Computed values

r2SCAN meta-GGA predicts that an O atom (bonded to 2 In and 1 Ga; to 3 In and 1 Ga without the defect; 1.58 Å from the defect) at interstitial H (charge -1; as a hydroxyl; nearest metals Ga at 2.3 Å, Ga at 2.5 Å, Zn at 2.8 Å, In at 2.9 Å and In at 3.0 Å) in amorphous InGaZnO4 (remark: such values missed their lab check; a learned potential made the glass; it may ionize in a larger cell; metals trap two of the electrons, and in HSE06 such forms are almost never as stable as charge +1; includes a lasting rearrangement of the glass; the sign means little, as η is near 1) has a ¹⁷O quadrupolar coupling constant C_Q of 3.29 MHz and an asymmetry ηQ of the quadrupole coupling tensor of 0.93.